Simulation summary

rev-vdW-DF2 predicts that the reaction SiCl2OC(CH3)(CHC(CH3)(O))* → acac* + SiCl2* on Si-terminated MnP-type RhSi(011) (axes b < a < c) (acac: acetylacetonate) (remark: the saddle has no imaginary mode on a rigid slab) has a stretched O-Si bond length in the TS geometry (bond breaking) of 1.85 Å, a net Bader charge of the adsorbate at the transition state of -0.63 e and a ZPE correction to the forward barrier of -0.05 eV.